Compound  Symmetry  Case  Method  Remark  Result
CdS  F-43m, cubic  in tension along [111], other stresses relaxed  r²SCAN  -  lowest normal-mode frequency of a small supercell at tensile strain ε = 15% (centre-of-mass translations omitted, negative for an unstable mode) 1.16 THz
ZrSi2  Cmcm  C49 structure, axes c < a < b, in shear on (100) along [001], other stresses relaxed  r²SCAN  past the first instability in r2SCAN  minimum phonon frequency over q-points commensurate with a small supercell at a shear strain of 14% (excluding acoustic modes at Γ, imaginary given as negative) -2.65 THz; minimum phonon frequency over q-points commensurate with a small supercell at a shear strain of 21% (excluding acoustic modes at Γ, imaginary given as negative) -4.06 THz
Al3Ru2  I4/mmm, tetragonal  Os2Al3-type structure, in shear on (110) along [1-10], other stresses relaxed  r²SCAN  -  minimum phonon frequency over q-points commensurate with a small supercell at a shear strain of 17.5% (excluding acoustic modes at Γ, imaginary given as negative) 2.86 THz
Pt2Si  I4/mmm  in shear on (011) along [11-1], other stresses relaxed  r²SCAN  -  minimum phonon frequency over q-points commensurate with a small supercell at a shear strain of 5.2% (excluding acoustic modes at Γ, imaginary given as negative) 2.30 THz